We ran DD-RSH-CAM on an interstitial Co atom in rutile (titanium dioxide) (remark: a lower state may be missing; less sure for a partly filled d or f shell; this method missed its lab check) and found that its (3+/2+) defect level above the top of the valence band is 1.98 eV, its (3+/2+) defect level below the bottom of the conduction band is 2.11 eV, its (2+/+) defect level above the top of the valence band is 3.71 eV and its (2+/+) defect level below the bottom of the conduction band is 0.38 eV.

When a Cr substitutional on Si in α-quartz silica (spin magnetic moments of 1 and 2 μB in charge states +1 and 0, respectively) is calculated with r2SCAN (remark: this method missed its lab check), the (+/0) defect level above the top of the valence band is 1.24 eV and the (+/0) defect level below the bottom of the conduction band is 5.37 eV.